Calculated properties

## Pnma Co2Si(001) on Pmc21 ScAlN2(100) [wurtzite (11-20)]
r2SCAN+rVV10 with HSE06 band edges results
remark: this method failed a lab check: a barrier's change between two metals on one substrate
φBn: 1.74 eV
φBp: 2.47 eV

## film of TiN on β-Ga2O3(001)
r2SCAN with HSE06 band edges results
remark: this method failed its lab check
φBn: 0.36 eV
φBp: 3.82 eV
experimental value: TiN on Ga2O3 (β): Schottky barrier for electrons = 0.98 eV (3e+17 carriers per cm³, n-type, TiN by ALD at 350 C, ideality factor 1.09, I-V)

## film of La5Si3 on Ga2AsSb(001)
r2SCAN with HSE06 band edges results
remark: this method failed its lab check
φBn: -0.10 eV
φBp: 0.51 eV

## VIr3 on β-Ga2O3(100)
r2SCAN with HSE06 band edges results
remark: this method failed its lab check
φBn: 1.05 eV
φBp: 3.14 eV

## P6/mmm AlB2(0001) on P-43m Cu3VSe4(110)
r2SCAN+rVV10 with HSE06 band edges results
remark: this method failed a lab check: a barrier's change between two metals on one substrate
φBn: 0.89 eV
φBp: 0.80 eV

## TiPtGe(100) [F-43m] covered by Ir(100) [Fm-3m]
r2SCAN+rVV10 with HSE06 band edges results
remark: this method failed a lab check: a barrier's change between two metals on one substrate
φBn: 0.99 eV
φBp: 0.51 eV

## film of Rh(001) on X1 oxyorthosilicate-type La2SiO5(−101)
r2SCAN+rVV10 with HSE06 band edges results
φBn: 3.07 eV

## Pm-3m FeNi3(100) on Pm-3m TlCl(100)
r2SCAN+rVV10 with HSE06 band edges results
remark: this method failed a lab check: a barrier's change between two metals on one substrate
φBn: 0.75 eV
φBp: 1.52 eV

## YNiSb(110) [F-43m] covered by Zr5Si3(10-10) [P6_3/mcm]
r2SCAN+rVV10 with HSE06 band edges results
remark: this method failed a lab check: a barrier's change between two metals on one substrate
φBn: 0.23 eV
φBp: 0.17 eV

## film of Gd on AlP(001)
r2SCAN with HSE06 band edges results
remark: this method failed a lab check: a barrier's change between two contacts on one III–V crystal; this method failed a lab check: a barrier's change between two nitrides or other such compounds on Si or Ge; 4f levels left out
φBn: 0.26 eV
φBp: 2.00 eV

## film of RuB2 on GaN(10-10)
r2SCAN with HSE06 band edges results
remark: this method failed its lab check
φBn: 0.65 eV
φBp: 2.50 eV

## Al substituting for Ga at the Pt(311)/GaN(10-10) interface, 2.02·10¹⁴ at./cm²
DFT-r2SCAN results
remark: an idealized interface; this method failed its lab check on Si and Ge
ΦBn: 1.47 eV
barrier height for hole injection from the contact: 0.89 eV

## Ti2CCl2–1L-SnO interface
r2SCAN+rVV10 with HSE06 band edges results
remark: this method failed a lab check: a barrier's change between two contacts, against spectra
φBn: 2.646 eV
φBp: 1.342 eV

## film of Ni3Al on ZnO(0001)
r2SCAN with HSE06 band edges results
remark: this method failed its lab check
φBn: -0.82 eV
φBp: 3.32 eV

## GaN(110) [F-43m] covered by YRh2(110) [Fd-3m]
r2SCAN+rVV10 with HSE06 band edges results
remark: this method failed a lab check: a barrier's change between two metals on one substrate
φBn: 0.98 eV
φBp: 2.02 eV

## Pd(100)–1L-GeS interface
r2SCAN+rVV10 with HSE06 band edges results
remark: the sheet didn't stay whole; this method failed a lab check: a barrier's change between two contacts, against spectra
φBn: 1.159 eV
φBp: 1.241 eV

## film of YSi on ZnSe(001)
r2SCAN with HSE06 band edges results
remark: this method failed a lab check: a barrier's change between two contacts on one III–V crystal; this method failed a lab check: a barrier's change between two nitrides or other such compounds on Si or Ge
φBn: 0.80 eV
φBp: 1.49 eV

## Fm-3m TiN(100) on R-3m Al4C3(0001)
r2SCAN+rVV10 with HSE06 band edges results
remark: this method failed a lab check: a barrier's change between two metals on one substrate
φBn: 0.52 eV
φBp: 1.63 eV

## film of TaSi2 on CdZnTe2(001)
r2SCAN with HSE06 band edges results
remark: this method failed a lab check: a barrier's change between two contacts on one III–V crystal; this method failed a lab check: a barrier's change between two nitrides or other such compounds on Si or Ge
φBn: 1.08 eV
φBp: 0.40 eV

## film of NiSi on Si(110), with Sb segregation
r2SCAN with HSE06 band edges results
remark: this method failed its lab check
φBn: 0.37 eV
φBp: 0.75 eV

## SrSi on AlN(0001)
r2SCAN with HSE06 band edges results
remark: this method failed its lab check
φBn: 1.71 eV
φBp: 3.90 eV

## film of Hf2Ni on AlN(10-10)
r2SCAN with HSE06 band edges results
remark: this method failed its lab check
φBn: 2.62 eV
φBp: 2.99 eV

## 6H SiC(0001)B covered by TaSb2(001) [C2/m]
r2SCAN+rVV10 with HSE06 band edges results
remark: this method failed a lab check: a barrier's change between two metals on one substrate
φBn: 1.28 eV
φBp: 1.63 eV

## 4H-SiC with an amorphous Zr0.9Ta0.1O2.05 overlayer
r2SCAN with hybrid band edges results
remark: a learned potential made the glass; this method failed a lab check: barrier for electrons
electron injection barrier: 0.214 eV

## AlGaAs2(112) [P-4m2] [zincblende (110)] covered by Mo2GaC(0001) [P6_3/mmc]
r2SCAN+rVV10 with HSE06 band edges results
remark: this method failed a lab check: a barrier's change between two metals on one substrate
φBn: 0.51 eV
φBp: 1.24 eV

## CaSnO3(10-14) [R-3] covered by Ni2Si(101) [Pnma]
r2SCAN+rVV10 with HSE06 band edges results
remark: this method failed a lab check: a barrier's change between two metals on one substrate
φBn: 0.94 eV
φBp: 3.86 eV

## GaSb(100) [F-43m] covered by Co2AlSi2(01-11) [P-3m1]
r2SCAN+rVV10 with HSE06 band edges results
remark: this method failed a lab check: a barrier's change between two metals on one substrate
φBn: 0.48 eV
φBp: 0.14 eV

## Bi(0001) on SiC(110) (zinc blende structure)
r2SCAN+rVV10 with HSE06 band edges results
φBn: 0.60 eV

## GaN(110) [F-43m] covered by Zr3Si(110) [P4_2/n]
r2SCAN+rVV10 with HSE06 band edges results
remark: this method failed a lab check: a barrier's change between two metals on one substrate
φBn: 0.97 eV
φBp: 2.04 eV

## Au on GaAs(001)
r2SCAN with HSE06 band edges results
remark: this method failed a lab check: a barrier's change between two contacts on one III–V crystal; this method failed a lab check: a barrier's change between two nitrides or other such compounds on Si or Ge
φBn: 0.76 eV
φBp: 0.47 eV
experimental value: Au on GaAs: Schottky barrier for electrons = 0.9 eV (single crystal, (110) face, cleaved surface), Schottky barrier for holes = 0.42 eV (300 K)

## RhSi on CdSe(000-1)
r2SCAN with HSE06 band edges results
remark: this method failed a lab check: a barrier's change between two contacts on one III–V crystal; this method failed a lab check: a barrier's change between two nitrides or other such compounds on Si or Ge
φBn: -0.01 eV
φBp: 1.42 eV

## film of BaSi on Si(111), with La segregation
r2SCAN with HSE06 band edges results
remark: this method failed its lab check
φBn: 0.48 eV
φBp: 0.64 eV